First-principles data

We ran r2SCAN+D3(BJ) on SnNbTe2SSe (space group Pm) and found that its average nearest-neighbor distance for tellurium atoms is 2.824 Å.
When ordered PdSe0.5Te0.5S (space group P1) is calculated with rVV10, the average nearest-neighbor distance for tellurium atoms is 2.525 Å.
We ran HSE06 on Ca4GeTe3S2 (space group P1) and found that its average nearest-neighbor distance for tellurium atoms is 3.025 Å.
We ran PBEsol on Li6P2Te3Se5 (space group P1) and found that its average nearest-neighbor distance for tellurium atoms is 2.467 Å.